First-principles data

compound, case, functional, remark, "theoretical electronic gap of the thin product slab (surface states included, no gas-phase products present) [eV]", "highest occupied eigenvalue of the reacted slab, referenced to the vacuum level, with no gas-phase products present [eV]", "bottom of the slab's unoccupied states relative to vacuum at the end of the step, with any evolved gas removed [eV]"
amorphous Si3N4 surface with 4.3 F/nm² and 4.3 NH/nm², "etch step (*N)SiF3 + CH3F(g) → *N(CH3) + SiF4(g) (CH3F breaking the last Si-N back bond; once the site has reacted with 2 HF), four-coordinate Si site, Si-F = 1.57/1.58/1.58 Å and Si-N = 1.67 Å in the initial state, 1.67 Å bond dissociates, 1.16 nm² periodic cell", HSE06-D3(BJ)//r2SCAN+rVV10, "its edge-sharing tetrahedra may be unusually reactive; one patch of a glass that a learned potential made; one site of one small amorphous model; the surface is metastable, as it has a lower form", 5.06, -6.40, -1.34